{"formula": "wurtzite CdS", "sg": "P63mc", "case": "+0.5% uniaxial strain along [1-100]", "xc": "PBEsol+D3(BJ)+SOC", "calculated bandgap [eV]": 1.01, "experiment": "unstrained CdS (P63mc): band gap = 2.4 eV (295 K)"}
{"formula": "CuSiO₃", "sg": "Pmma, no. 51", "case": "biaxial ε∥ = +1%, (001) plane", "xc": "HSE06+D3(BJ)", "remark": "not the ground state; without LO-TO splitting", "highest-frequency Γ mode without LO–TO splitting [1/cm]": 1121}
{"formula": "GaAuYLi", "sg": "F4̄3m, no. 216", "xc": "WC", "remark": "doubtful", "Fermi velocity averaged over the Fermi surface [10⁵ m/s]": 6.337}
{"formula": "Al₃N₂As", "sg": "P3m1, no. 156", "xc": "hybrid DFT (HSE06)", "DOS near EF (about ±0.4 eV) [states/eV per atom]": 0.136}
{"formula": "RhHfLiGe", "sg": "F4̄3m, no. 216", "xc": "PET-OMAD-S (machine-learned potential)", "volume per atom [Å³ per atom]": 14.7}
{"formula": "CoTe5", "sg": "P2/m", "case": "at 1 GPa", "xc": "PET-OMat-S (machine-learned potential)", "remark": "doubtful", "lowest zone-center optical phonon frequency (negative if imaginary) [1/cm]": -48.78}
{"formula": "MoAs₂", "sg": "C2/m, no. 12", "case": "under an applied pressure of 10 GPa", "xc": "DFT-PBEsol", "bulk modulus K [GPa]": 202}
{"formula": "ZrV2S4Se2", "sg": "P-3m1", "case": "-2.25% biaxial strain in the (0001) plane, other dimensions held", "xc": "HISS", "calculated bandgap [eV]": 0.00}
{"formula": "Al₂NbNi", "sg": "P4/mmm, no. 123", "xc": "DFT (LDA)", "DOS near EF (about ±0.2 eV) [states/eV per atom]": 0.545, "Fermi velocity averaged over the Fermi surface [10⁵ m/s]": 4.135}
{"formula": "ordered Ga₀.₅Al₀.₅N", "sg": "P3m1, no. 156", "case": "(101̄0)-plane biaxial strain: +2.4%, cell clamped out of plane", "xc": "BEEF-vdW", "calculated bandgap [eV]": 2.30}
{"formula": "famatinite-type In₀.₇₅Ga₀.₂₅As", "xc": "DFT-PBEsol", "volume per atom [Å³ per atom]": 26.7}
{"formula": "Al₅GaP₅As", "sg": "Cm, no. 8", "xc": "DFT-PBEsol", "static dielectric constant ε0": 11.1}
{"formula": "SnPbGe2", "sg": "P3m1", "xc": "HISS", "calculated bandgap [eV]": 0.00}
{"formula": "ordered Zr₀.₅Ti₁.₅N", "sg": "Imma, no. 74", "xc": "hybrid DFT (HSE06)", "remark": "without LO-TO splitting", "highest-frequency Γ mode without LO–TO splitting [1/cm]": 647}
{"formula": "TiMo2Si2C5", "sg": "P3m1", "xc": "DFT-PBEsol", "volume per atom [Å³ per atom]": 11.7}
{"formula": "MgGeN₂", "sg": "Cm, no. 8", "xc": "DFT (r2SCAN)", "remark": "doubtful", "hole effective mass mh* harmonically averaged over directions [m_e]": 1.383}
{"formula": "ZrHfGeP", "sg": "R3m, no. 160", "xc": "HISS", "calculated bandgap [eV]": 0.00}
{"formula": "NiCo₃", "sg": "Pm3̄m, no. 221", "xc": "PBEsol+SOC", "calculated bandgap [eV]": 0.00}
{"formula": "D019 Co₃W", "sg": "P6₃/mmc, no. 194", "case": "(0001)-plane biaxial strain: -3%, cell clamped out of plane", "xc": "PET-OMat-S (machine-learned potential)", "remark": "without LO-TO splitting", "highest-frequency Γ mode without LO–TO splitting [1/cm]": 347}
{"formula": "AlIn₂ScN₄", "sg": "Cmmm, no. 65", "case": "under an applied pressure of 3 GPa", "xc": "DFT-PBEsol", "lowest zone-center optical phonon frequency (negative if imaginary) [1/cm]": 114.9}
{"formula": "Au₄Si", "sg": "I4̄2m, no. 121", "case": "-3% uniaxial strain parallel to [110]", "xc": "r2SCAN+D3(BJ)", "volume per atom [Å³ per atom]": 17.6}
{"formula": "CaAuO2", "sg": "C2/m", "xc": "DFT-PBEsol", "bulk modulus K [GPa]": 104}
{"formula": "MoNaCsCl₆", "sg": "P312, no. 149", "case": "biaxial ε∥ = +2.4%, (0001) plane", "xc": "hybrid DFT (HSE06)", "magnetization M [μB per atom]": 0.22}
{"formula": "In₂NSb", "sg": "R3m, no. 160", "xc": "PBEsol+SOC", "remark": "doubtful", "DOS near EF (about ±0.2 eV) [states/eV per atom]": 0.344, "Fermi velocity averaged over the Fermi surface [10⁵ m/s]": 4.435}
{"formula": "InMnGaF6", "sg": "P312", "case": "+3% biaxial strain in the (0001) plane, other dimensions held", "xc": "hybrid DFT (HSE06)", "remark": "doubtful: two programs disagree under PBEsol", "mean distance to the closest neighbouring atom [Å]": 2.057, "shortest F–X distance (X in the first shell) [Å]": 1.920}
{"formula": "Cu2ZnSnS4", "sg": "I-4", "case": "-1.2% biaxial strain in the (001) plane", "xc": "DFT (r2SCAN)", "perpendicular strain ε⊥ along the (001) normal [%]": 1.475}
{"formula": "ordered Zr₀.₅Ti₀.₅Cl₃", "sg": "Fm3̄m, no. 225", "xc": "DFT-PBEsol", "remark": "not the ground state", "magnetization M [μB per atom]": 0.19}
{"formula": "AlCuCoHf", "sg": "Pmm2, no. 25", "xc": "DFT-PBEsol", "Poisson's ratio νH in the Hill approximation": 0.403, "longitudinal wave speed cL in a polycrystal [km s⁻¹]": 4.424, "S-wave velocity of the polycrystalline material [km s⁻¹]": 1.784, "elastic Debye temperature θD [K]": 248.8}
{"formula": "LaAuZn2Al", "sg": "Imm2", "xc": "DFT (r2SCAN)", "crystal density [g cm⁻³]": 8.088, "mean distance to the closest neighbouring atom [Å]": 2.712, "cell length a [Å]": 4.301, "lattice parameter b [Å]": 4.311, "unit-cell parameter c [Å]": 10.93, "⟨d⟩ from the Au site to its 5 NNs [Å]": 2.606}
{"formula": "Mg2CdZn3Te6", "sg": "P3m1", "xc": "r2SCAN+D4", "calculated bandgap [eV]": 1.72}
{"formula": "ordered PbSi₀.₂₅Ge₀.₇₅", "sg": "Pmm2, no. 25", "xc": "rSCAN", "DOS near EF (about ±0.2 eV) [states/eV per atom]": 0.446}
{"formula": "InSc₂Mg", "sg": "Fm3̄m, no. 225", "xc": "PET-OMAD-S (machine-learned potential)", "volume per atom [Å³ per atom]": 21.7}